{"compound": "CH3CHCH2(a) → CH3CHCH(a) + H(a) on the Cu(111) facet", "method": "harmonic transition-state theory on optB88-vdW//rev-vdW-DF2", "remark": "the same calculation in rev-vdW-DF2 missed its lab check on barriers", "log10 of the forward rate constant in s⁻¹ (200 °C)": -0.7, "log10 of the forward rate constant in s⁻¹ (300 °C)": 1.7, "log10 of the forward rate constant in s⁻¹ (400 °C)": 3.4, "log10 of the backward rate constant in s⁻¹ (300 °C, per site at unit coverages)": 6.8, "log10 of the reaction probability per collision from the gas (300 °C)": -10.8}
{"compound": "aluminium antimonide", "system": "silicon dopant on an aluminum site", "method": "r2SCAN+rVV10", "unpaired electrons (charge +1)": 0.0, "unpaired electrons (charge 0)": 1, "unpaired electrons (charge -1)": 0.0}
{"compound": "C2H5(ads) → CH3(ads) + CH2(ads) on Al3Ti(110) with Al termination", "method": "rev-vdW-DF2", "remark": "this method missed its lab check", "activation barrier from the adsorbed reactant [eV]": 1.63}
{"compound": "ruthenium monoaluminide", "space_group": "Pm-3m", "system": "B at a vacancy trap on the Ru sublattice, B next to 7 Ru and 1 Al, one Al atom moved from its own site to a site of Ru", "method": "r2SCAN", "vibrational energy ħω of B in the fixed host (lowest of three modes) [meV]": 25, "vibrational energy ħω of B in the fixed host (middle of three modes) [meV]": 25, "vibrational energy ħω of B in the fixed host (highest of three modes) [meV]": 48}
{"compound": "monoclinic gallium sesquioxide", "system": "carbon interstitial defect, net spin 1 μB at charge -1 and 0 μB at charge -2", "method": "HSE06", "remark": "the host also self-traps holes; such barriers missed their lab check, and real ones can be far lower", "Marcus capture barrier (hole capture at charge -2) [eV]": 1.33}
{"compound": "gaseous GaCl(OEt)", "system": "name: chloro(ethoxo)gallium", "method": "CCSD(T)//ωB97X-D3(BJ)", "remark": "not checked against measurements", "vertical ionization energy [eV]": 8.62, "adiabatic ionization energy [eV]": 7.52, "vertical electron affinity [eV]": 2.04, "adiabatic electron affinity [eV]": 2.74, "anion vertical detachment energy [eV]": 3.39}
{"compound": "the Σ19 (532)[-111] symmetric tilt grain boundary in CsCl-type RhAl", "method": "RPBE", "remark": "not checked against measurements", "grain boundary energy [J/m²]": 1.130}
{"compound": "InGaZnO4 in the amorphous phase", "system": "O atom (bonded to 1 Ga and 3 Zn; to 1 Ga and 2 Zn without the defect; 1.67 Å from the defect) at an O vacancy (charge +2; the missing O was bonded to 1 In and 3 Zn; nearest metals Zn at 2.0 Å, Zn at 2.1 Å, In at 2.3 Å, Zn at 2.6 Å and In at 3.2 Å)", "method": "LAK on r2SCAN geometries", "remark": "such values missed their lab check; a learned potential made the glass", "quadrupole coupling C_Q of ¹⁷O [MHz]": -1.86}
{"compound": "(101) surface of α-cristobalite SiO2 with 4.9 single Si-OH groups per nm²", "system": "RuO4 adsorbed, 1.63 nm² cell", "method": "transition-state theory on rev-vdW-DF2//r2SCAN+rVV10", "remark": "not checked against measurements", "log10 of the rate constant of molecular desorption in s⁻¹ (150 °C)": 12.5}
{"compound": "Ag/1H-MoSe2 free-standing monolayer with a four-Se vacancy cluster made of two adjacent empty columns (one Ag atom)", "system": "where it lands", "method": "r2SCAN+rVV10", "Bader charge of Ag [e]": 0.15, "Hirshfeld moment of Ag [μB]": 0.00, "net spin moment [μB]": 1, "shortest Ag-Mo distance [Å]": 2.80}
{"compound": "WCl5 on O-precovered Ru(0001) (quarter monolayer, hcp hollows, 2×2 periodicity)", "system": "coverage 0.99 per nm², intact", "method": "r2SCAN+rVV10", "deformation energy of the surface [eV]": 0.27, "deformation energy of the adsorbate [eV]": 2.03, "interaction energy of the deformed adsorbate and surface [eV]": -6.04, "nonlocal dispersion term of the adsorption energy [eV]": -0.94, "zero-point energy change on adsorption [eV]": 0.03, "highest harmonic wavenumber of the adsorbate [cm-1]": 368}
{"compound": "2×1-reconstructed Si0.5Ge0.5(100) surface, one H per dimer atom, after 3.3 H per square nanometre are replaced by F", "system": "1.23 nm² cell", "method": "HSE06//r2SCAN+rVV10", "remark": "one random arrangement of the alloy; r2SCAN+rVV10 missed its lab check on level shifts", "highest occupied level of the slab's upper half (relative to vacuum) [eV]": -5.97, "lowest unoccupied level of the slab's upper half (relative to vacuum) [eV]": -4.25}
{"compound": "V-Zn compound V4Zn5", "space_group": "I4/mmm", "method": "r2SCAN+rVV10//rev-vdW-DF2", "remark": "not checked against measurements", "energy of formation [eV/atom]": -0.1}
{"compound": "transition state in the aqueous cleavage of the Si-C bond of Si(OSiH3)3-CH3 (a cluster model of a low-k organosilicate) by HF", "system": "3 further explicit waters, etchant at 1 mol/L, direct path with no adduct; at this point: Si-F forms, Si-C breaks and 4 H transfers", "method": "B3LYP-D4/C-PCM", "Si-C distance (bond to the leaving group) [Å]": 2.044, "magnitude of the imaginary frequency [cm-1]": 1233, "Si-F distance (forming bond) [Å]": 1.739, "angle between the forming bond and the bond to the leaving group [degrees]": 83}
{"compound": "SrTiO3 (perovskite, 4 f.u. cell, 1 Si in place of Ti)", "system": "stress-free, space group P4/m, pseudocubic axes a ≤ b ≤ c", "method": "PBEsol", "remark": "not checked against measurements", "lattice constant a [Å]": 3.824, "lattice constant b [Å]": 3.824, "lattice constant c [Å]": 3.846, "volume per formula unit [Å³]": 56.23, "mean bond angle at the anions that join octahedra [degrees]": 175.2}
{"compound": "amorphous SiBCN (hydrogen content 8 at.%, cell composition Si28B24N54C8H10)", "system": "one HF molecule, at one cell's lowest site, centred 2.56 Å from the nearest atom of the undisturbed glass, closest contact H to N 1.70 Å", "method": "rev-vdW-DF2 on r2SCAN+rVV10 geometries", "remark": "not checked against measurements; the glass is a bond-switching model; for the intact gas, which may also react with the glass", "solution energy (from the free gas, negative if bound) [eV]": -0.72}